| formula | symmetry | system | functional | result |
|---|---|---|---|---|
| m-hafnium(IV) oxide | - | N replacing O paired with N replacing O, net charge +3, electron spin 1/2, host O sites with 3 bonds to Hf averaging 2.08 Å and 3 averaging 2.08 Å, symmetry close to C1 | DD-PBE0 on HSE06 geometries | net spin on all the Hf atoms 0.10 electrons; net spin on all the N atoms 0.79 electrons; net spin on all the O atoms 0.11 electrons |
| HfZrO4 | Pc | vacancy of O, polar orthorhombic phase, Hf and Zr in alternate (001) planes, charge -1, spin 1/2, on the O site with 2 Hf and 2 Zr at a mean 2.19 Å, about C1 symmetry | DD-PBE0 on HSE06 geometries | net spin on all the Hf atoms 0.21 electrons; net spin on all the O atoms 0.28 electrons; net spin on all the Zr atoms 0.51 electrons |